Simulation summary

| crystal | case | method | remark | result |
|---|---|---|---|---|
| GaSe/HfNCl heterobilayer | - | r2SCAN+rVV10 with HSE06 band edges | this method failed a lab check: barrier for holes | hole barrier from the lower sheet into the upper -1.144 eV |
| Tl(0001) bonded to SnO2-terminated cubic perovskite-type BaSnO3(001) | - | r2SCAN+rVV10 | - | spacing 2.44 Å |
| Fm-3m NbC(100) on Fm-3m Li2O(111) | - | r2SCAN+rVV10 | - | shortest distance across 2.10 Å; interface dipole 1.65 eV |
| GeS(100) on an AgAlSe2(110) substrate | - | r2SCAN+rVV10 | - | work of separation 0.29 J/m²; shortest distance across 2.66 Å; interface dipole -0.34 eV |
| crystalline Nb3Pt on top of a-ZrO2, with 7 interfacial O atoms per nm² | - | r2SCAN with HSE06 band edges | a learned potential made the glass; doubtful | hole barrier 3.706 eV |
| P63/mmc La(0001) on R-3m RbTbSe2(0001) | - | r2SCAN+rVV10 | this method failed a lab check: work of separation | work of separation 0.19 J/m² |
| LuIr2(111) on an Ag3Sn(100) substrate | - | r2SCAN+rVV10 | - | work of separation 2.76 J/m²; shortest distance across 2.70 Å; contact potential -0.56 eV |
| InGaP2(001) [zincblende (100)]/cubic PbTiO3(100) heterostructure | - | r2SCAN+rVV10 with HSE06 band edges | - | valence offset (film less substrate) 1.50 eV; conduction offset (film less substrate) 0.58 eV |
| SnSe(010) (Cmcm) covered by monoclinic MoO2(10-1) | - | r2SCAN+rVV10 with HSE06 band edges | this method failed a lab check: a barrier's change between two metals on one substrate | electron barrier 0.47 eV; hole barrier 0.02 eV |
| monolayer MoSi2N4/Mo(111) | - | r2SCAN+rVV10 with HSE06 band edges | this method failed a lab check: a barrier's change between two contacts, against spectra | electron barrier -0.013 eV; hole barrier 2.39 eV |
| CuCrO2(1-102) covered by SrGa4(112) | - | r2SCAN+rVV10 with HSE06 band edges | this method failed a lab check: a barrier's change between two metals on one substrate | electron barrier 1.91 eV; hole barrier 1.35 eV |
| CoF2(100) on a Ca2Ge(001) substrate | - | r2SCAN+rVV10 | - | work of separation 2.00 J/m²; shortest distance across 2.13 Å; interface dipole 2.59 eV |
| β-Ga2O3(001)–YPb2 interface | - | r2SCAN with HSE06 band edges | this method failed its lab check | electron barrier -0.19 eV; hole barrier 4.38 eV |
| crystalline TaTiC2 on top of a-ZrO2 | - | r2SCAN meta-GGA | a learned potential made the glass | work function of the parted electrode 3.487 eV; unrelaxed work of separation 1.882 J/m² |
| InSe on MoO3 | - | r2SCAN+rVV10 with HSE06 band edges | unreliable, as it has next to no gap; this method failed a lab check: barrier for holes | hole barrier from the lower sheet into the upper -2.327 eV |
| V3Sb(100) on a HfO2(001) (Pbca) substrate | - | r2SCAN+rVV10 | - | shortest distance across 1.93 Å; interface dipole -1.38 eV |
| NiB(010) on a KPrO2(10-14) substrate | - | r2SCAN+rVV10 | - | shortest distance across 1.94 Å; interface dipole 2.24 eV |
| β-Ga2O3/β-Al1.5Ga0.5O3 on β-AlGaO3(010) | - | a dielectric-dependent hybrid + spin-orbit coupling | - | electron barrier from the first layer into the second 1.549 eV; calculated first layer's gap 5.234 eV; calculated second layer's gap 6.927 eV |
| 2L-NaB(OH)4 | - | r2SCAN+rVV10 | - | work of separation 0.553 J/m²; shear stiffness 20.0 GPa/nm; gap between the layers' outermost nuclei 0.008 Å |
| Mg2Sn(111) on a RbHoS2(0001) substrate | - | r2SCAN+rVV10 | - | work of separation 0.18 J/m²; shortest distance across 3.73 Å; interface dipole 0.99 eV |
| Re3Mn on top of a-ZrO2 | - | r2SCAN meta-GGA | a learned potential made the glass; this method failed a lab check: effective work function on HfO₂ | effective work function 4.189 eV |
| B6As(01-12) on a CoAsS(120) substrate | - | r2SCAN+rVV10 | - | work of separation 1.73 J/m²; shortest distance across 1.87 Å; interface dipole 0.12 eV |
| β-Ga0.5Al1.5O3/β-AlGaO3 interface on a (−201) β-Ga0.5Al1.5O3 substrate | - | a dielectric-dependent hybrid + spin-orbit coupling | - | electron barrier from the first layer into the second -0.414 eV; calculated first layer's gap 7.043 eV; calculated second layer's gap 6.459 eV |
| AlN(0001)–Ta2Si interface | - | r2SCAN meta-GGA | - | interface energy 2.43 J/m² |
| OsSi(100) on a HgCdTe2(001) [zincblende (100)] substrate | - | r2SCAN+rVV10 | - | work of separation 1.47 J/m²; shortest distance across 2.65 Å; interface dipole 0.30 eV |
| GaN(0001)–Nb4N5 interface | - | r2SCAN with HSE06 band edges | this method failed its lab check | electron barrier 0.79 eV; hole barrier 2.37 eV |
| 6H SiC(0001)B/V2O5(001) heterostructure | - | r2SCAN+rVV10 with HSE06 band edges | - | valence offset (film less substrate) 1.71 eV; conduction offset (film less substrate) 1.79 eV |
| interfacial nitrogen impurity on germanium lattice sites, NiGe(010) on Ge(001) | sheet concentration of 1.55×10¹⁴ atoms/cm² | r2SCAN meta-GGA | another sort of site lies lower; an idealized interface; this method failed its lab check | segregation energy (from the interior of Ge) -1.80 eV; segregation energy (from the interior of NiGe) -1.85 eV; partition energy (inside NiGe less inside Ge) 0.06 eV |
| In0.875Al0.125As/InP on InAs0.0625P0.9375(001) | - | HSE06 + spin-orbit coupling | - | electron barrier from the first layer into the second 0.292 eV; hole barrier from the first layer into the second 0.472 eV; calculated first layer's gap 0.598 eV; calculated second layer's gap 1.362 eV |
| crystalline Mo3AlN4 on top of a-HfSiO4 | - | r2SCAN meta-GGA | a learned potential made the glass | work function of the parted electrode 3.483 eV; unrelaxed work of separation 1.480 J/m² |
| Cu3Al(001) on a Ge2Sb2Te5(0001) substrate | - | r2SCAN+rVV10 | - | shortest distance across 2.60 Å; interface dipole 0.39 eV |
| β-Ga2O3(-201)–Al interface | - | r2SCAN meta-GGA | - | interface energy -3.54 J/m² |